Crystal, Case, Theory, Ge(central)–Ge(leaving) Wiberg index, Intrinsic atomic orbital partial charge on the central germanium atom [e], net atomic charge of the leaving Ge from IAO population analysis [e], Wiberg index of the developing Ge···O bond
transition state in the aqueous oxidation of the Ge-Ge bond of GeH(GeH3)2-GeH3 (a cluster model of germanium) by H2O2, "3 further explicit waters, etchant at 1 mol/L, one-step oxidation; at this point: 2 Ge-O bonds form, Ge-Ge breaks and O-O breaks", ωB97M-V/SMD//B3LYP-D4, 0.78, 0.10, 0.36, 0.20